First-principles data

Cu$_{2}$PtCo in P4mm, substitutional iridium on the platinum site, 1 of 8 replaced; DFT-LDA; electronic density of states near the Fermi level (within about 0.4 eV): 0.888 states/eV per atom; spin polarization around the Fermi energy: -39.98 %; total magnetic moment per cell: 14.46 μB; largest single-site spin moment (m$_{max}$): 1.588 μB
AgNiCo$_{2}$ in I4/mmm; TM; electronic density of states near the Fermi level (within about 0.4 eV): 1.047 states/eV per atom; spin polarization around the Fermi energy: -70.68 %; largest single-site spin moment (m$_{max}$): 1.813 μB
Hf4SSe6Te in Cm; rVV10 (remark: doubtful: the average over energy may be far from the value at the Fermi level itself, and can even change the other way); electronic density of states near the Fermi level (within about 0.4 eV): 0.121 states/eV per atom
layered MoLiO$_{2}$ in R-3m, neutral vacancy on the lithium sublattice, 28-atom supercell; r2SCAN meta-GGA (remark: doubtful: a reported test of magnetic order or of stability may not show what is said of it); electronic density of states near the Fermi level (within about 0.4 eV): 0.338 states/eV per atom
Al$_{3}$Rh in P4$_{2}$/mnm, neutral vacancy on the aluminum sublattice (8-fold site), 32-atom supercell; HSE06 hybrid DFT; electronic density of states near the Fermi level (within about 0.4 eV): 0.224 states/eV per atom
Al$_{5}$W in P6$_{3}$22; r2SCAN+SOC; electronic density of states near the Fermi level (within about 0.4 eV): 0.183 states/eV per atom
In$_{4}$N$_{3}$P in P3m1; r2SCAN-L; electronic density of states near the Fermi level (within about 0.4 eV): 0.079 states/eV per atom
SrW4O12 in Im-3m, neutral W interstitial, 34-atom cell; vdW-DF2 (remark: doubtful: the cell's symmetry or starting geometry may have kept it from a lower structure); electronic density of states near the Fermi level (within about 0.4 eV): 0.334 states/eV per atom
FeGa4Al in I4/mcm, Cd substituting for Al, 1 in 4; HSE06 hybrid DFT; electronic density of states near the Fermi level (within about 0.4 eV): 0.307 states/eV per atom; spin polarization around the Fermi energy: -21.84 %; total magnetic moment per cell: 8.768 μB; largest single-site spin moment (m$_{max}$): 2.605 μB
NiPtNb$_{2}$ in P4/mmm, neutral vacancy on the platinum sublattice, 32-atom supercell; BEEF-vdW; electronic density of states near the Fermi level (within about 0.4 eV): 0.838 states/eV per atom
Hf$_{4}$In$_{2}$ScN$_{7}$ in C2/m, neutral vacancy on the hafnium sublattice (site 1 of 2), 28-atom supercell; r2SCAN meta-GGA; electronic density of states near the Fermi level (within about 0.4 eV): 0.169 states/eV per atom
Si2CGe in Cm; DFT-LDA; electronic density of states near the Fermi level (within about 0.4 eV): 0.126 states/eV per atom